formula	case	method	remark	quadrupole coupling C_Q of ⁶⁷Zn [MHz]	field-gradient asymmetry η
amorphous InGaZnO4 of low density (5.24 g/cm³)	Zn atom (neighbours O at 1.89, 1.92, 2.05 and 2.08 Å; nearest metal In at 2.92 Å; 2.36 Å from the defect) at interstitial H (charge +1; as a hydroxyl; nearest metals Zn at 2.4 Å, In at 2.5 Å, In at 2.7 Å, In at 2.7 Å and Zn at 3.6 Å)	LAK on r2SCAN geometries	such values missed their lab check; a learned potential made the glass	21.6	0.84